Computed values

## Pr4Ni3O10 (I4/mmm)
r²SCAN+U results
remark: 4f moments left out; the magnetic order is undecided
magnetization M: 0.2 μ_B/atom

## NaFe3(SO4)2(OH)6 (R-3m)
r²SCAN+rVV10 results
remark: the magnetic order is undecided
magnetization M: 0.2 μ_B/atom

## Sr2LuNbO6 (I4/m)
r2SCAN results
magnetization M: 0.0 μ_B/atom

## tetragonal Ni5SiSe2 (No. 139)
r²SCAN+rVV10 results
magnetization M: 0.0 μ_B/atom